Simulation summary

HfO5Y2 in C2/c, No. 15 was studied in r²SCAN, where its distance to the next valence band equals 0.00 eV.

Within r²SCAN+rVV10 shifted to the HSE06 gap, PdSiSeS2 in C2/m is found to have a refractive index at long wavelengths of 2.67, an electronic permittivity of 7.14, a refractive index at 589 nm of 2.96, a birefringence at long wavelengths of 0.490, a birefringence at 589 nm of 0.709 and an onset of direct absorption at 1 per μm of 2.51 eV.

CRu2Y2Zn2 in C2/m, No. 12 was studied in r²SCAN, where its reflectance (450 nm) equals 54 %, its reflectance (550 nm) equals 54 %, its reflectance (633 nm) equals 51 % and its reflectance (650 nm) equals 51 %.

Within r²SCAN, AsN2PTi4 in P-6m2, No. 187 is found to have a bulk modulus of 200 GPa.

Within r²SCAN, LaFeSn3 in I4mm is found to have an electrons per atom (filled shells, La 5d) of 2.2, a band centre from the Fermi level (filled shells, La 5d) of -2.42 eV, an electrons per atom (filled shells, La 4f) of 0.2, a band centre from the Fermi level (filled shells, La 4f) of -1.21 eV, an electrons per atom (filled shells, Fe 3d) of 6.9 and a band centre from the Fermi level (filled shells, Fe 3d) of -2.17 eV.

ZrRhPdZn in I-4m2 was studied in r²SCAN, where its field gradient Vzz (Pd) equals 3.54 ×10²¹ V/m², its field gradient's asymmetry (Pd) equals 0.00, its quadrupole coupling size (Pd) equals 56.5 MHz, its highest NQR line (Pd) equals 17.0 MHz, its field gradient Vzz (Zn) equals -1.77 ×10²¹ V/m² and its field gradient's asymmetry (Zn) equals 0.00.

Within HSE, Ba3Ga2Ge4O14 in P321, No. 150 is found to have a calculated least direct gap of 4.37 eV and a calculated band gap with spin-orbit coupling of 4.27 eV.

AgAsFr2 in Cmcm, No. 63 was studied in r²SCAN with spin–orbit coupling, where its valence spin splitting equals 0.00 meV, its valence spin splitting coefficient α equals 0.00 eV Å, its conduction spin splitting equals 0.00 meV and its conduction spin splitting coefficient α equals 0.00 eV Å.

NiSi2Tb3 in Pnma, No. 62 was studied in r²SCAN, where its shear modulus equals 49.1 GPa, its Young's modulus equals 123 GPa, its Poisson ratio equals 0.25, its density equals 7.46 g/cm³, its hydrostatic bulk modulus equals 81.8 GPa and its universal anisotropy index equals 0.42.

FeB-type NiY was studied in r²SCAN, where its permittivity at 633 nm (ε1) equals -4.2 and its permittivity at 633 nm (ε2) equals 22.

Within r²SCAN, LaRhAs in P63/mmc is found to have a mean Bader basin volume (La) of 21.4 Å³, a mean Bader basin volume (Rh) of 22.1 Å³ and a mean Bader basin volume (As) of 22.6 Å³.

Ca2CuGa2 in C2/m, No. 12 was studied in r²SCAN, where its field gradient Vzz (Cu) equals 2.74 ×10²¹ V/m², its field gradient's asymmetry (Cu) equals 0.51, its quadrupole coupling size (Cu) equals 14.6 MHz and its highest NQR line (Cu) equals 7.59 MHz.

Within r²SCAN, AtCsF2 in R-3m, No. 166 is found to have a hole mass (in the ab plane) of 2.1 m_e and a hole mass (along c) of 34 m_e.

Sr2PdCu in R3m was studied in r²SCAN+rVV10, where its shear modulus equals 11.3 GPa, its Young's modulus equals 29.7 GPa, its Poisson ratio equals 0.32, its density equals 4.53 g/cm³, its hydrostatic bulk modulus equals 25.2 GPa and its universal anisotropy index equals 2.2.

Within r²SCAN+rVV10, Ac6ZnSi2S14 in P3 is found to have a field gradient Vzz (Zn) of 14.5 ×10²¹ V/m², a field gradient's asymmetry (Zn) of 0.00, a quadrupole coupling size (Zn) of 42.7 MHz and a highest NQR line (Zn) of 12.8 MHz.

The Mössbauer hyperfine parameters of 193Ir in Au3Hf3Ir2 in P-62m, No. 189 was studied in r²SCAN, where its isomer shift against Ir metal (Ir) equals 1.58 mm/s.